{"compound": "HfO2 (hafnia)", "system": "lattice O atom given an initial recoil energy, baddeleyite-type P2_1/c (a < b < c, β = 99°), 4-fold coordinated by Hf, 192 atoms, T = 0 K, PKA direction [-0.2 -0.29 -1], 33° from the direction toward a bonded neighbour, passing 0.9 Å from the O atom 2.5 Å ahead", "method": "r²SCAN molecular dynamics", "remark": "not checked against measurements", "stored energy of the relaxed damage for a recoil energy of 42.8 eV [eV]": 5.73}
{"compound": "clean Ta-terminated θ-TaN(0001)", "system": "ordered monolayer of the carboxylic acid C9H18O2 (R-COOH → RCOO* + ½ H2, R = octyl), Γ = 4.48 molecules nm⁻², 1/cell", "method": "optB88-vdW on rev-vdW-DF2 geometries", "remark": "this kind of calculation missed its lab check; such changes were mostly too negative; noisy by about 0.05 eV; a carboxylate has bent over, and binds through its carbon too", "ΔWF upon coating [eV]": -2.31}
{"compound": "diamond (carbon)", "system": "Be_C-Al_C complex, charge +1, spin 1, about C3v symmetry, nucleus: C with 4 C at 1.50 to 1.55 Å, 1.5 Å from the atom with the most spin, mean of 3 alike", "method": "PBEsol on HSE06 geometries", "A_iso(¹³C) [MHz]": -3.83, "¹³C anisotropic hyperfine parameter b (A∥ = a + 2b) [MHz]": 0.81, "spin density integrated over the atom's Voronoi cell [electrons]": 0.008}
{"compound": "O dangling bond with a single Si backbond near the SiO2/Si-strained Si0.75Ge0.25(110) interface", "system": "5.7 Å into the amorphous SiO2 from interface 1, total charge 0, reaction: O-H → bare O + H on a nearby anion", "method": "RPBE + transition-state theory with a kT/h prefactor", "remark": "one path at one site in one model; not checked against measurements", "base-10 logarithm of the zero-point-corrected forward rate in s⁻¹ at 125 °C": -15.8, "base-10 logarithm of the zero-point-corrected forward rate in s⁻¹ at 400 °C": -3.8}
{"compound": "Cu", "space_group": "Fm-3m", "system": "solute Mg on the (111) surface, unreconstructed, with the B step (close-packed, with a triangular microfacet), on the vicinal (332) surface with terraces 11.7 Å wide, one Mg per 7.6 Å of step, relative to Mg in place of a top-layer Cu atom in the terrace's middle", "method": "r²SCAN+rVV10 on rescaled PBEsol geometries", "remark": "not checked against measurements", "E_site (solute replacing Cu at the step edge) [eV]": -0.24, "substitutional site energy at a surface-layer Cu position at the step bottom [eV]": 0.51, "site energy as a step-attached adatom (extra Cu atom referenced to the bulk) [eV]": -0.09, "site energy as a terrace adatom (extra Cu atom referenced to the bulk) [eV]": 0.38}
{"compound": "reaction 2 Ni(CH2CHCH2)Cp(g) + 7 [Al(CH3)2Cl]2(g) + 17/2 H2(g) → Ni2Al3(s) + 2 Al(CH2CHCH2)(CH3)2(g) + 2 AlCp(g) + 7 Al(CH3)Cl2(g) + 17 CH4(g)", "method": "ωB97M-V with measured sublimation enthalpies and rev-vdW-DF2's formation energy of the solid", "remark": "this method missed its lab check", "enthalpy of reaction at 298 K [eV]": -3.06}
{"compound": "reaction 2 Mo(N(CH3)2)4(g) + 8/3 (CH3)3CNH2(g) → Mo2N(s) + 8/3 CH3C(CH2)CH3(g) + 8 HN(CH3)2(g) + 5/6 N2(g)", "method": "RPBE//rev-vdW-DF2", "remark": "this method missed its lab check, putting depositions too far uphill", "electronic energy change of the reaction, ΔE [eV]": -1.69, "free energy of reaction, ΔGr, at 200 °C and a partial pressure of 1 bar for each gas [eV]": -7.16, "free energy of reaction, ΔGr, at 300 °C and a partial pressure of 1 bar for each gas [eV]": -8.23, "free energy of reaction, ΔGr, at 400 °C and a partial pressure of 1 bar for each gas [eV]": -9.29}
{"compound": "reaction Ta(CH3)3Cl2* → Ta(CH3)2Cl2* + CH3* on Al-terminated Al3Ta(110) precovered with 3.6 CH3CH(CH2)CH3 per nm²", "system": "surface cell area 1.4 nm²", "method": "harmonic transition-state theory on rev-vdW-DF2", "remark": "this method missed its lab check on clean surfaces' barriers; may be too fast, as any rise to the separated fragments isn't counted; DFT didn't follow the whole path", "log10(k1/s⁻¹), forward step, T = 200 °C": -0.6, "log10(k1/s⁻¹), forward step, T = 300 °C": 1.6, "log10(k1/s⁻¹), forward step, T = 400 °C": 3.1, "log10 γ (reaction probability per gas-phase collision with the surface, no blocking by the layer, 300 °C)": -12.5}
{"compound": "hydroxylated monoclinic ZrO2(-111), with 4.5 bridging OH per nm²", "system": "C atom (in C2H6Ga; bonded to 3 H and Ga; one of 2 alike) of the adsorbed product of the step O-H* + GaMe3 → O-GaMe2* + CH4, coverage 0.75 per nm²", "method": "r²SCAN ΔSCF on r²SCAN+rVV10 geometries", "remark": "its lab check passed, but had no case like this; the product may have lower forms", "C 1s core-level binding energy (CLBE, from the surface's pre-adsorption vacuum level, aligned to one measured peak) [eV]": 288.39}
{"compound": "amorphous In-Ga-Zn-O (In:Ga:Zn = 2:3:1)", "system": "O atom (bonded to 2 In and 1 Zn; 3.74 Å from the defect) at an O vacancy with one H 2.9 Å away (charge -1; as H on metal; the missing O was bonded to 1 In and 2 Ga; the metals nearest to the vacant site are Ga at 1.4 Å, Ga at 1.6 Å, In at 2.2 Å, Ga at 2.8 Å and Ga at 3.5 Å)", "method": "r2SCAN", "remark": "not checked against measurements; a learned potential made the glass; metals trap two of the electrons, and in HSE06 such forms are almost never as stable as charge +1; without the cell's charged background, about 0.2 eV higher per unit of positive charge; with the core hole its sign may differ", "initial-state O 1s binding energy relative to the average for oxygen in the defect-free film [eV]": -0.72, "ΔEB(O 1s, initial state) with respect to the same site in the defect-free cell [eV]": -0.05}
{"compound": "RhSi (rhodium silicide)", "space_group": "No. 62", "system": "Cu_Si", "method": "r2SCAN", "remark": "not checked against measurements", "defect formation energy of dissolved Cu, chemical potentials fixed by bulk Cu and bulk Si [eV]": 2.50}
{"compound": "bare bixbyite In2O3(111)", "system": "etch step Br2(g) → Br (on 1 O) + Br (on 2 In) (Br2 breaking its Br-Br bond), 1.78 nm² cell", "method": "HSE06-D3(BJ)//r²SCAN+rVV10", "remark": "not checked against measurements; a barrierless path may exist; a lower path may exist", "activation barrier relative to the adsorbed reactants [eV]": 0.19, "barrier height relative to the separated reactants [eV]": -0.61, "activation energy of the reverse reaction [eV]": 0.98}
{"compound": "cubic boron nitride", "system": "V_N, M_tot = 1 μ_B at q = 0, M_tot = 0 μ_B at q = -1", "method": "HISS", "mass-weighted displacement ΔQ between charge states 0 and -1 [amu^½ Å]": 1.68, "maximum atomic displacement between charge states 0 and -1 [Å]": 0.23}
{"compound": "Al3Hf", "space_group": "No. 139", "system": "freestanding (001) thin film (t = 0.66 nm), D022-ordered, 3-monolayer slab, Al termination at both surfaces", "method": "RPBE on rescaled r²SCAN geometries", "remark": "this method missed its lab check on elements' work functions", "Φ [eV]": 4.20}
{"compound": "Si dangling bond back-bonded to three Si atoms near the HfSiO4/Si(001) interface", "system": "0.5 Å into the Si from interface 2, the lower (001) face of Si against HfSiO4, total charge 0, reaction: Si• + H2O → Si-OH + H", "method": "r2SCAN", "remark": "one path at one site in one model; the released atom ends up bonded, not free; an end point may not be fully relaxed; more than one step, with one saddle converged; not checked against measurements", "energy at the top of the minimum-energy path relative to the unreacted neutral dangling bond and isolated H2O [eV]": 0.63}
{"compound": "zinc-blende gallium(III) phosphide", "system": "V_P-Zn_Ga complex, charge +1, spin 1/2, about C3v symmetry, nucleus: Zn with 3 P at 2.30 Å, part of the defect, 4.32 Å from the atom with the most spin", "method": "r²SCAN on HSE06 geometries", "remark": "this charge is never the stable one", "quadrupole coupling constant of ⁶⁷Zn [MHz]": 59.4, "spin density integrated over the atom's Voronoi cell [electrons]": 0.043}
{"compound": "amorphous In-Ga oxide (In:Ga = 2:1)", "system": "In atom (bonded to 5 O; 3.11 Å from the defect) at interstitial H (charge +1; as a hydroxyl; nearest metals In at 2.5 Å, In at 2.6 Å, In at 2.8 Å, Ga at 2.8 Å and In at 3.1 Å)", "method": "r2SCAN", "remark": "not checked against measurements; a learned potential made the glass; without the cell's charged background, about 0.2 eV higher per unit of positive charge; with the core hole its sign may differ", "initial-state In 1s binding energy relative to the average for indium in the defect-free film [eV]": 0.26, "ΔEB(In 1s, initial state) with respect to the same site in the defect-free cell [eV]": 0.15}
{"compound": "4H-silicon carbide", "system": "F_i-P_Si complex, 4H polytype, charge +1, spin 1/2, on the quasi-cubic site of Si, about C1 symmetry, nucleus: C with 1 P at 1.77 Å, 2 Si at 1.83 to 1.90 Å and 1 F at 2.02 Å, with the most spin", "method": "r²SCAN on HSE06 geometries", "remark": "this charge is never the stable one", "spin density integrated over the atom's Voronoi cell [electrons]": 0.679}
{"compound": "m-HfO2(010) between two Mo(110) contacts (5.6 extra O/nm²)", "system": "O atom (bonded to 3 Hf at 2.09 to 2.16 Å and 1 Ti at 2.32 Å; bonded to the added Ti; 4.3 Å into the monoclinic HfO2(010) from the electrode's outer plane) at Ti on Hf's site (3.2 Å into the monoclinic HfO2(010) from the electrode's outer plane) in a stack", "method": "PBEsol ΔSCF on r²SCAN geometries", "remark": "atoms' shifts narrowly missed their lab check; one small model of the interface; the shift's zero is unsure by a few tenths of an eV", "O 1s CLS vs. the average BE 3–5.5 Å from the metal in defect-free m-HfO2(010) [eV]": -0.19, "initial-state contribution to the O 1s core-level shift relative to the average line 3 to 5.5 Å from the metal in defect-free monoclinic HfO2(010) [eV]": -0.08, "O 1s core-level shift due to final-state effects, taking as reference the mean line 3 to 5.5 Å from the metal in the defect-free monoclinic HfO2(010) film [eV]": -0.11}
{"compound": "the reaction Mo((CH3)3CN)2(N(CH3)2)2* → Mo((CH3)3CN)2(CH3NCH2)(N(CH3)2)* + H* on Si-terminated tetragonal MoSi2(112) precovered with 4.8 CH3 per nm²", "system": "1.65 nm² cell", "method": "harmonic transition-state theory on r²SCAN+rVV10//rev-vdW-DF2", "remark": "the same calculation in rev-vdW-DF2 missed its lab check on clean surfaces' barriers; the barrier may be too high, as the path starts above the reactants' lowest state; the surface itself rearranges; the layer rearranges into a higher form than its reference, and a lower one may exist; may be too fast, as any rise to the separated fragments isn't counted", "log10(k1/s⁻¹), forward step, T = 200 °C": -8.5, "log10(k1/s⁻¹), forward step, T = 300 °C": -4.9, "log10(k1/s⁻¹), forward step, T = 400 °C": -2.5, "log10 γ (reaction probability per gas-phase collision with the surface, no blocking by the layer, 300 °C)": -18.4}
{"compound": "α-cristobalite SiO2(101) with 4.9 single silanols per nm²", "system": "reaction O-Al(iBu)2* + H2O → O-Al(iBu)(OH)* + isobutane (co-reactant's ligand exchange; following O-H* + Al(iBu)3 → O-Al(iBu)2* + isobutane; the grafted Al is bonded to one O and one OH of the surface), 1.63 nm² cell", "method": "transition-state theory on HSE06-D3(BJ)//r²SCAN+rVV10", "remark": "r2SCAN+rVV10 missed its lab check on barriers", "log10 reaction rate (s⁻¹ per free site, from the gas, 1 Torr, 200 °C)": 4.3, "log10 reaction rate (s⁻¹ per free site, from the gas, 1 Torr, 300 °C)": 3.8, "log10 reaction rate (s⁻¹ per free site, from the gas, 1 Torr, 400 °C)": 3.5, "log10 of the first-order rate constant in s⁻¹ for barrier crossing from the adsorbed state at 100 °C": 4.3, "log10 of the first-order rate constant in s⁻¹ for barrier crossing from the adsorbed state at 200 °C": 5.9, "log10 of the first-order rate constant in s⁻¹ for barrier crossing from the adsorbed state at 300 °C": 7.0}
{"compound": "unsupported (001) nanosheet comprising 6 cationic layers of orthorhombic Pca21-ZrO2", "system": "c polar, 53 Å² 1×2 cell, 2 × (OH⁻ on the P+ surface, H⁺ on the P− surface), 1 Ca replacing Zr in the outermost cation layer at P−, 1 oxygen vacancy per cell", "method": "r²SCAN+rVV10", "remark": "not checked against measurements; includes a lasting rearrangement of the host", "average bond-vector change from doping in cation layer 1, counting from the positively polarized face [Å]": 0.00, "average bond-vector change from doping in cation layer 2, counting from the positively polarized face [Å]": 0.01, "average bond-vector change from doping in cation layer 3, counting from the positively polarized face [Å]": 0.02, "average bond-vector change from doping in cation layer 4, counting from the positively polarized face [Å]": 0.07, "average bond-vector change from doping in cation layer 5, counting from the positively polarized face [Å]": 0.30, "average bond-vector change from doping in cation layer 6, counting from the positively polarized face [Å]": 0.50}
{"compound": "amorphous In-Ga-Zn oxide (In:Ga:Zn = 4:1:1)", "system": "O atom (bonded to 3 In; 2.71 Å from the defect) at interstitial H (charge -1; as H on metal; nearest metals Ga at 1.6 Å, In at 2.8 Å, In at 3.1 Å, In at 3.3 Å and Ga at 3.3 Å)", "method": "HSE06 on r²SCAN geometries", "remark": "such values missed their lab check; a learned potential made the glass; usually not the lowest form at this charge", "¹⁷O quadrupolar coupling constant C_Q [MHz]": 6.13}
{"compound": "a-HfO2-coated a-InGa3Zn2O8", "system": "added F atom (bonded to 3 Hf at 2.20 to 2.31 Å; 2.1 Å into the amorphous HfO2 from the interface) at an O vacancy with added 2 F (charge 0; 1.4 Å into the amorphous HfO2 from the interface) in a stack", "method": "PBEsol ΔSCF on HSE06 geometries", "remark": "atoms' shifts narrowly missed their lab check; one small model of the interface; includes a wider rearrangement of the stack", "core-level F 1s binding energy (on a scale that puts the mean O 1s line of the amorphous HfO2 at 531 eV, calibrated to one measured line of each element) [eV]": 686.27}